First-principles data

According to PET-OMat-S (machine-learned potential), the (010) facet of Sc6Te3SeS2 (space group No. 12) (17.4 Å slab) has a surface energy of 0.88 J/m2.
According to LDA, the (010) facet of CoPS (space group No. 31) (8.7 Å slab) (remark: doubtful: it includes the strain energy of another functional's geometry) has a surface energy of 1.97 J/m2.
At the PET-OMat-S (machine-learned potential) level, the (110) facet of Ti4MoCo3 (space group No. 123) (10.7 Å slab) shows a surface energy of 1.89 J/m2.
According to PET-OMat-S (machine-learned potential), the (010) facet of Pd3AgTe (space group No. 11) (4.7 Å slab) has a surface energy of 0.61 J/m2.